First-principles data

TaNbN (P4/nmm), (100) facet, 6.2 Å thin film by DFT (PBEsol) => density of states within about 0.2 eV of the Fermi level 0.809 states/eV per atom
tricobalt boride (Co3B) (Pnma), (001) facet, 6.5 Å thin film by r²SCAN+rVV10 => density of states within about 0.2 eV of the Fermi level 0.734 states/eV per atom, spin polarisation near the Fermi level -57.36 %, largest spin moment on one atom 1.811 μB
HfWC (P3m1) by DFT (PBE) => density of states within about 0.2 eV of the Fermi level 0.326 states/eV per atom, mean Fermi velocity 2.206 10⁵ m/s, shear modulus (Hill average) 118.4 GPa, Young's modulus (Hill average) 304.6 GPa, elastic constant C11 418.7 GPa, elastic constant C12 152.0 GPa
CaGa2 (P6_3/mmc), (10-10) facet, 3.9 Å thin film by DFT (LDA) => density of states within about 0.2 eV of the Fermi level 0.761 states/eV per atom
bcc iron, (110) facet, 5.9 Å thin film by DFT (PBEsol) (remark: doubtful) => density of states within about 0.2 eV of the Fermi level 1.170 states/eV per atom
PdNi (R-3m), (10-10) facet, 3.8 Å thin film by DFT (PBEsol) => density of states within about 0.2 eV of the Fermi level 1.770 states/eV per atom, spin polarisation near the Fermi level -69.01 %, largest spin moment on one atom 0.908 μB
1T-titanium diselenide, two-dimensional (2D) nanosheet, layer count 2 by optB88-vdW => density of states within about 0.2 eV of the Fermi level 0.245 states/eV per atom
CoCu2 (C2/m), (100) facet, 12.2 Å thin film by DFT (PBEsol) => density of states within about 0.2 eV of the Fermi level 1.048 states/eV per atom, spin polarisation near the Fermi level -64.27 %, largest spin moment on one atom 1.597 μB
CuO (P42/mmc) by DFT (PBE) => density of states within about 0.2 eV of the Fermi level 0.565 states/eV per atom, mean Fermi velocity 2.909 10⁵ m/s
Au3In2Bi (C2/m), (010) surface, 5.4 Å film by DFT (PBE) => density of states within about 0.2 eV of the Fermi level 0.495 states/eV per atom
Ta2CAl (R-3m), (11-20) facet, 7.7 Å thin film by DFT (PBEsol) => density of states within about 0.2 eV of the Fermi level 0.601 states/eV per atom
ε-FeSi-type nickel monosilicide, (001) facet, 6.7 Å thin film by DFT (PBEsol) => density of states within about 0.2 eV of the Fermi level 0.370 states/eV per atom
PdAuSn8, (010) film, about 12 Å thick (on the ordered crystal's own axes), with Sb for the outermost Sn by DFT (PBE) (remark: doubtful) => density of states within about 0.2 eV of the Fermi level 0.490 states/eV per atom
InAlCO (P3m1), (11-20) facet, 6.8 Å thin film by DFT (PBEsol) (remark: doubtful) => density of states within about 0.2 eV of the Fermi level 0.129 states/eV per atom
Janus PtSSe, two-dimensional (2D) nanosheet, layer count 3 by DFT (LDA) (remark: doubtful) => density of states within about 0.2 eV of the Fermi level 0.160 states/eV per atom
TiMnZnPb (Pmm2) by DFT (PBEsol) => density of states within about 0.2 eV of the Fermi level 0.832 states/eV per atom, spin polarisation near the Fermi level 4.28 %, largest spin moment on one atom 3.008 μB